{"compound": "Ag3PSe4", "space_group": "No. 31", "system": "(001) biaxial strain, ε = +3%", "method": "DFT-PBEsol", "remark": "doubtful: the gap is so narrow that the bands may be inverted", "hole conductivity effective mass (directional harmonic mean) [m₀]": 0.802}